First-principles data

With r2SCAN+rVV10, we obtain for trigonal AsI$_4$P$_3$Te$_4$ in P3m1, #156 (remark: doubtful: it includes the strain energy of another functional's geometry) an energy of mixing from TeAsI and TePI in the P3m1 structure of -0.131 meV/atom.